First-principles data

crystal  symmetry  system  functional  remark  resonant phonon-scattering frequency [THz]
zincblende SiC  -  point defect La_Si, q = -1  r²SCAN + T-matrix  not checked against measurements; the defect's scattering is probably a little low; a weak resonance can come from the cell's size  3.2
Si  -  point defect Br_Si, q = +1  PBEsol (partly with r²SCAN force constants) + T-matrix  not checked against measurements; rough, as its electronic state depends on the k-points  2.0
β-Si3N4  P63/m, hexagonal  point defect Pt_Si, net charge -4, off-centre Pt in the optimised geometry  HSE06 (partly with r²SCAN force constants) + T-matrix  not checked against measurements; the defect's scattering is probably a little low; a weak resonance can come from the cell's size; this method makes the pure crystal's conductivity far too high  2.3
zinc-blende InP  F-43m  C on In's site, neutral, 1 unpaired electron, C relaxed off the site  r²SCAN + T-matrix  not checked against measurements; leaves out scattering by the defect's spin or reorientation  3.1
MgO  Fm-3m  Cu on Mg's site, charge -1  r²SCAN + T-matrix  not checked against measurements; the defect's scattering is probably a little low; a weak resonance can come from the cell's size  3.2
AlN  -  point defect Fe_i, charge state 0, 2 unpaired spins  PBEsol (partly with r²SCAN force constants) + T-matrix  not checked against measurements; leaves out scattering by the defect's spin or reorientation  3.4
C  Fd-3m, cubic  point defect Se_C, q = +2  HSE06 (partly with r²SCAN force constants) + T-matrix  not checked against measurements; from a small supercell, whose images affect the defect strongly  9.0
alpha-Al2O3  -  point defect Ge_Al, net charge -3, off-centre Ge in the optimised geometry  r²SCAN + T-matrix  not checked against measurements; the defect's scattering is probably a little low; a weak resonance can come from the cell's size  3.0
Ge  -  point defect W_Ge, charge state 0, 2 unpaired spins  PBEsol (partly with r²SCAN force constants) + T-matrix  not checked against measurements; leaves out scattering by the defect's spin or reorientation; from a small supercell, whose images affect the defect strongly; the host's gap nearly or wholly closes in this functional  1.6
cubic BN  -  point defect F_N, q = +2  HSE06 (partly with r²SCAN force constants) + T-matrix  not checked against measurements; the defect's scattering is probably a little low; a weak resonance can come from the cell's size  5.9
GaInZnO4  R3m, rhombohedral  oxygen vacancies, ordered model, O site coordinated by 1 Ga and 3 In, charge state +2  r²SCAN + T-matrix  not checked against measurements; the defect's scattering is probably a little low; a weak resonance can come from the cell's size; the real, disordered material conducts heat much less well; a lower structure may have been missed; this charge state may not be the stable one  2.3
zinc-blende GaAs  F-43m  Er on Ga's site, neutral  HSE06 (partly with r²SCAN force constants) + T-matrix  not checked against measurements; from a small supercell, whose images affect the defect strongly  1.4
zinc-blende AlP  F-43m  Na on Al's site, charge -2  PBEsol (partly with r²SCAN force constants) + T-matrix  not checked against measurements; the defect's scattering is probably a little low; a weak resonance can come from the cell's size  2.1
zinc-blende BP  F-43m  Hf on B's site, charge +1, Hf relaxed off the site  PBEsol (partly with r²SCAN force constants) + T-matrix  not checked against measurements; from a small supercell, whose images affect the defect strongly  2.8
bixbyite In2O3  Ia-3, cubic  point defect La_In, C2 site of the In sublattice, no net charge  r²SCAN + T-matrix  not checked against measurements  2.1
wurtzite BeO  P63mc, hexagonal  point defect P_Be, q = +3  HSE06 (partly with r²SCAN force constants) + T-matrix  not checked against measurements; the defect's scattering is probably a little low; a weak resonance can come from the cell's size; from a small supercell, whose images affect the defect strongly; the force constants are rough  7.4
cubic BAs  -  point defect Mg_B, q = -1  PBEsol (partly with r²SCAN force constants) + T-matrix  not checked against measurements  2.9
InN  -  point defect H_i, q = +1  r²SCAN + T-matrix  not checked against measurements; the defect's scattering is probably a little low; a weak resonance can come from the cell's size; rough, as an atom is too loosely held to be harmonic  2.2
GaSb  -  point defect In_Ga, electrically neutral  r²SCAN + T-matrix  not checked against measurements  1.4
ZnO  -  point defect Au_Zn, net charge -1, off-centre Au in the optimised geometry  HSE06 (partly with r²SCAN force constants) + T-matrix  not checked against measurements; the defect's scattering is probably a little low; a weak resonance can come from the cell's size  1.7
GaN  -  point defect P_N, electrically neutral  PBEsol (partly with r²SCAN force constants) + T-matrix  not checked against measurements  3.7
zinc-blende GaP  F-43m  interstitial H, charge -1  HSE06 (partly with r²SCAN force constants) + T-matrix  not checked against measurements; the defect's scattering is probably a little low; a weak resonance can come from the cell's size  2.0
monoclinic ZrO2  -  point defect Sb_Zr, q = +1  PBEsol (partly with r²SCAN force constants) + T-matrix  not checked against measurements; the defect's scattering is probably a little low; a weak resonance can come from the cell's size; the host's anharmonic force constants fit less well than usual  2.0
InAs  -  point defect Ti_In, q = +1  r²SCAN + T-matrix  not checked against measurements; the defect's scattering is probably a little low; a weak resonance can come from the cell's size; the host's gap nearly or wholly closes in this functional  2.4
monoclinic Ga2O3  -  oxygen vacancies, oxygen position with coordination number 4, zero net charge  PBEsol (partly with r²SCAN force constants) + T-matrix  not checked against measurements; a lower structure may have been missed; this charge state may not be the stable one  2.0